Formula; Space group; Functional; Remark; Result
PbLu3V4O16; Amm2; r²SCAN; -; formation energy -2.90 eV per atom
Po2O3(SO4); Pmn21; HSE06; -; calculated least direct gap 4.65 eV
CsB4CN3; P63/mmc; r²SCAN; -; formation energy -1.02 eV per atom
calcite (calcium carbonate); -; r2SCAN+U, scaled to measurement; -; energy of Mn²⁺'s emission from r2SCAN+U 1.99 eV
Ga9Al7O24; P1; r²SCAN; -; formation energy -2.59 eV per atom
BaRu2Si2; I4/mmm; PBE; -; magnetic moment 0.00 μB per atom
Nd3CuAl5; P-62m; r²SCAN; 4f moments left out; magnetic moment 0.00 μB per atom
SnSe grown in a hydrogen ambient (10^−3 bar, 400 °C, anion share 1) with Na at a doping level of 10^19.8 cm⁻³; -; VASP (PBEsol with hybrid band edges); in holes, at the solubility limit; log10 of the doping limit per cm³ 19.78
BaCe2Rh6; R-3m; PBE; -; formation energy -0.51 eV per atom
Y2HgSe4; P-1; a learned potential, on a structure that the potential relaxed and DFT didn't; -; "volume by a learned potential, on a structure that it relaxed and DFT didn't 28.44 Å³ per atom; formation energy by a learned potential, on a structure that it relaxed and DFT didn't -1.596 eV per atom; energy above rivals by a learned potential, on a structure that it relaxed and DFT didn't 49 meV per atom"
Sr3Ge2O7; I4/mmm; HSE06; -; calculated least direct gap 3.94 eV
Rb4PbO4; P-1; HSE06; -; calculated least direct gap 3.15 eV